Simulation summary

compound; space group; system; functional; remark; result; measured
Sn2Ge2Si3; Cm; B substituting for Si (site 4 of 6), 1 in 18; DFT-HSE06; -; "calculated maximum gap around the Fermi energy 0.356 eV; calculated occupied-unoccupied gap 0.000 eV"; -
ScAg₃As₂O₇N; #8; dopants far apart; DFT-HSE06; doubtful; "calculated maximum gap around the Fermi energy 1.406 eV; calculated occupied-unoccupied gap 1.406 eV"; -
Ag₂CuAsO₄; #1; substitutional S impurity at the O site (SO) (site 3 of 4), on 1 of 16 sublattice sites; AK13; -; "calculated maximum gap around the Fermi energy 0.442 eV; calculated occupied-unoccupied gap 0.442 eV"; -
In₆GaAlN₈; #156; -; rev-vdW-DF2; -; "calculated maximum gap around the Fermi energy 0.321 eV; calculated occupied-unoccupied gap 0.321 eV"; -
Sc7NiI12; R-3; neutral I vacancy (site 1 of 2), 40-atom cell; DFT-HSE06; doubtful; "calculated maximum gap around the Fermi energy 0.723 eV; calculated occupied-unoccupied gap 0.723 eV"; -
HgZn₂S₂Te; #156; substitutional Cl impurity at the S site (ClS) (next to 1 Hg and 3 Zn), on 1 of 8 sublattice sites; DFT-HSE06; -; "calculated maximum gap around the Fermi energy 0.496 eV; calculated occupied-unoccupied gap 0.000 eV"; -
Al₆PAsSb₄; #1; neutral antisite Al on the P sublattice (AlP), 48-atom host supercell; DFT-PBEsol; -; "calculated maximum gap around the Fermi energy 0.503 eV; calculated occupied-unoccupied gap 0.000 eV"; -
rhombohedral LaGaO3; R-3c; Nb substituting for La, 1 in 6; DFT-HSE06; -; "calculated maximum gap around the Fermi energy 2.616 eV; calculated occupied-unoccupied gap 1.895 eV; total magnetization of the cell 2 μB; maximum spin magnetic moment on a single atom 1.227 μB"; undoped LaGaO3 (orthorhombic perovskite, Pnma): band gap = 4.4 eV
NbVI6; P-31m; neutral I interstitial, 24-atom cell; HSE06+D3(BJ); doubtful: the run may have ended in a false, metastable or unconverged electronic or spin state; "calculated maximum gap around the Fermi energy 0.325 eV; calculated occupied-unoccupied gap 0.000 eV"; -
pyrite-type GeN₂; -; -; MGGAC; -; "calculated maximum gap around the Fermi energy 3.541 eV; calculated occupied-unoccupied gap 3.541 eV"; -
Ga₃Al₄As₂Sb₅; #1; substitutional Ge impurity at the Al site (GeAl) (site 3 of 4), on 1 of 8 sublattice sites; DFT-HSE06; -; "calculated maximum gap around the Fermi energy 0.860 eV; calculated occupied-unoccupied gap 0.000 eV"; -
SnFBr; P21/m; Cl substituting for F, 1 in 12; rVV10; -; "calculated maximum gap around the Fermi energy 2.132 eV; calculated occupied-unoccupied gap 2.132 eV"; -
Ga₇AlP₃As₅; #8; -; HISS+SOC; -; "calculated maximum gap around the Fermi energy 2.115 eV; calculated occupied-unoccupied gap 2.115 eV"; -
ZnInNO; #26; neutral In-site vacancy (VIn), 32-atom host supercell; DFT-HSE06; -; "calculated maximum gap around the Fermi energy 0.971 eV; calculated occupied-unoccupied gap 0.000 eV; total magnetization of the cell 3 μB; maximum spin magnetic moment on a single atom 0.659 μB"; -
Ba₃HfSn₂O₉; #164; substitutional Sr impurity at the Ba site (SrBa) (site 2 of 2), on 1 of 9 sublattice sites; DFT-r2SCAN; -; "calculated maximum gap around the Fermi energy 3.415 eV; calculated occupied-unoccupied gap 3.415 eV"; -
InAl₅AsSb₅; #156; -; DD-r²SCANH; -; "calculated maximum gap around the Fermi energy 1.275 eV; calculated occupied-unoccupied gap 1.275 eV"; -
RuAsTe; #2; substitutional Sb impurity at the As site (SbAs), on 1 of 12 sublattice sites; DFT-HSE06; -; "calculated maximum gap around the Fermi energy 1.671 eV; calculated occupied-unoccupied gap 1.671 eV"; -
MgZn₂Se₂Te; #156; neutral Se-site vacancy (VSe) (site 2 of 4), 48-atom host supercell; DD-r²SCANH; -; "calculated maximum gap around the Fermi energy 1.953 eV; calculated occupied-unoccupied gap 1.953 eV"; -
BaSn5Te6; C2/m; neutral Te vacancy (site 2 of 2), 36-atom cell; DD-r²SCANH; -; "calculated maximum gap around the Fermi energy 0.856 eV; calculated occupied-unoccupied gap 0.856 eV"; -
wurtzite CdSe; -; -; DD-r²SCANH; -; "calculated maximum gap around the Fermi energy 2.012 eV; calculated occupied-unoccupied gap 2.012 eV"; band gap = 1.7 eV (hexagonal)
CsNaTiO₃; #63; -; DD-r²SCANH; -; "calculated maximum gap around the Fermi energy 6.760 eV; calculated occupied-unoccupied gap 6.760 eV"; -
InTeI; #12; -; HSE06+D3(BJ); -; "calculated maximum gap around the Fermi energy 1.854 eV; calculated occupied-unoccupied gap 1.854 eV"; -
MgCd₂Sn₃O₆; #1; substitutional S impurity at the O site (SO) (next to 2 Cd and 2 Sn), on 1 of 12 sublattice sites; HSE06+D3(BJ); -; "calculated maximum gap around the Fermi energy 2.560 eV; calculated occupied-unoccupied gap 2.560 eV"; -
MnI₂O₆; #4; -; DFT (LDA); not the ground state; "calculated maximum gap around the Fermi energy 1.169 eV; calculated occupied-unoccupied gap 1.169 eV"; -